PET-OMAD-S (machine-learned potential) run on PtCu (Pm-3m, cubic) finished: average volume per atom = 13.2 Å³ per atom
PBEsol+DMFT run on LaTiGe (P4/nmm) finished: maximum long-time d-shell magnetic moment in the paramagnetic phase = 0.345 Bohr magnetons, largest equal-time local magnetic moment of any d shell = 1.654 Bohr magnetons, m*/m_band = 1.206
HSE06 run on Hg5SeTe4 (I-4), (100) surface, 10.2 Å film finished: ionization potential = 5.78 eV
r2SCAN run on Cd3HgS3Se (Cm), (010) surface, 10.4 Å film finished: ionization potential = 6.09 eV
PET-OMat-S (machine-learned potential) run on HfCo2Al5 (I4/mmm, tetragonal) finished: compression modulus = 126 GPa
BEEF-vdW run on Mn2Ni5Ge (Pbam, orthorhombic), neutral nickel-on-germanium antisite (Ni_Ge), supercell size: 32 atoms finished: N(E) within ~0.4 eV of E_F = 0.651 states/eV per atom, DOS spin polarization near E_F = 8.44 %, cell spin magnetic moment = 36.94 Bohr magnetons, largest single-site spin moment (m_max) = 3.382 Bohr magnetons
HSE06 run on Rb2CdF4 (I4/mmm), (001) surface, 13.8 Å film finished: γ_surf = 0.19 J m-2
LDA run on Pd6Al5(001) surface (Immm, orthorhombic), 19.3 Å thick (remark: doubtful: it includes the strain energy of another functional's geometry) finished: γ_surf = 1.55 J m-2
LDA run on Cr12Sn3Si (Fm-3, cubic) (remark: doubtful: it includes the strain energy of another functional's geometry) finished: formation enthalpy = 0.09 eV atom⁻¹
LDA run on Al6PAs5(100) surface (C2, monoclinic), 17.9 Å thick finished: EA = 4.64 eV
r2SCAN-L run on W2Mo3Se10 (Cm, monoclinic), 2D form, layer number N = 1 finished: ionization potential = 5.33 eV
r2SCAN run on Ag4SnSe5, (001)-oriented film, around 8 angstroms thick, outermost tin swapped out for zirconium finished: WF = 5.38 eV